## Fe5Mn3 [I4/mmm]
GGA-PBEsol results
formation energy: 0.07 eV per atom

## Ga4N2AsSb [No. 115]
r²SCAN results
refractive index at 193 nm: 1.862
extinction coefficient at 193 nm: 2.470